DFT results

formula; case; method; remark; ΔEf(min) + ΔEm(long-range) for charge state +1 [eV]
H_i in a-In2O3; 180-atom cell, configuration 7, Fermi energy at the conduction band edge, ½H2 reference; HSE06 (relaxed in HSE06); "a learned potential made the glass; the activation energy is too high, to judge by measurements"; -0.28